Formula & System & Method & Remark & Result \\
\hline
one added water molecule (whole or as two hydroxyls) in amorphous InGaZnO4 (cooled at 270 K/ps) & at a site beside a void where it rests at charge 0 as two hydroxyls, with O bonded to Ga at 1.88 Å, In at 2.14 Å, and O bonded to Ga at 1.90 Å, In at 2.24 Å, Fermi level at the conduction band minimum, against water vapour & HISS & a learned potential made the glass; not checked against measurements, and a related check on crystals missed; without dispersion; one site in one model; includes a lasting rearrangement of the glass & E$_{form}$, charge state 0 -1.32 eV \\
beta-Si$_3$N$_4$ & C at the N position (C$_{N}$), N sublattice position coordinated by 3 Si atoms, mean separation 1.74 Å, total spin magnetization 1 μB (charge state 0), 0 μB (charge state -1), metastable state of the 0 defect & HSE06 hybrid DFT & such barriers missed their lab check, and real ones can be far lower & Marcus barrier for hole capture in charge state -1 0.44 eV \\